formula, symmetry, system, method, remark, result
Au1 Ba1 Ga2, Cmcm, "(001) surface, 14.4 Å film", r²SCAN+SOC, -, density of states within about 0.2 eV of the Fermi level 0.514 states/eV per atom
S4 Sn1 W1, Pmmn, "2D form, 4 layers", r²SCAN+rVV10, -, density of states within about 0.2 eV of the Fermi level 0.250 states/eV per atom
As4 P1 Sn5, I4/mmm, -, r²SCAN+SOC, doubtful, density of states within about 0.2 eV of the Fermi level 0.397 states/eV per atom
Al1 Y1, -, "film with its surfaces parallel to the (001) planes, about 11 Å thick, with Si for the outermost Al", HISS, -, density of states within about 0.2 eV of the Fermi level 0.616 states/eV per atom
Ni2 Pt1, C2/m, "(010) surface, 7.3 Å film", DFT-r2SCAN, -, density of states within about 0.2 eV of the Fermi level 1.165 states/eV per atom; spin polarisation near the Fermi level -75.20 %; largest spin moment on one atom 0.975 μB
Au1 Sb1, R-3m, "(11-20) surface, 4.1 Å film", rev-vdW-DF2, -, density of states within about 0.2 eV of the Fermi level 0.302 states/eV per atom
La4 N2 O1, R-3m, "(11-20) surface, 7.2 Å film", DFT-HSE06, -, density of states within about 0.2 eV of the Fermi level 0.610 states/eV per atom
Mo1 V5, C2/m, "(110) surface, 11.0 Å film", DFT-HSE06, -, density of states within about 0.2 eV of the Fermi level 0.934 states/eV per atom
C5 Ta3 Zr2, I4/mmm, "(001) surface, 11.3 Å film", TASK, -, density of states within about 0.2 eV of the Fermi level 0.263 states/eV per atom
Ir4 Rh1, I4/m, "(110) surface, 12.8 Å film", v2-sregTM, -, density of states within about 0.2 eV of the Fermi level 1.198 states/eV per atom
Fe1 Ga1 Nb1 Ni1, I-4m2, "(100) surface, 5.8 Å film", r²SCAN+rVV10, -, density of states within about 0.2 eV of the Fermi level 0.960 states/eV per atom
B1 Ni2, Fm-3m, "(111) surface, 8.3 Å film", r²SCAN+rVV10, -, density of states within about 0.2 eV of the Fermi level 0.366 states/eV per atom